HISS run on interstitial O near the interface of amorphous HfO2 on amorphous InGaZn4O7, 0.1 Å into the amorphous HfO2 from interface 2, bonded to 1 O at charge +2, bonded to 2 Hf + 1 In at charge -2 (remark: one site in one model; a metastable level in HSE06; the defect moves or rebonds away from this site; its depth differs with its charge; the same calculation in HSE06 missed its lab check) finished: transition level above valence band of amorphous InGaZn4O7 (0/-1) = 3.24 eV